crystal; space group; functional; ρ [g cm⁻³]; cohesive energy [eV/atom]
AuO; I41/a; DFT (r2SCAN); 12.39; 3.21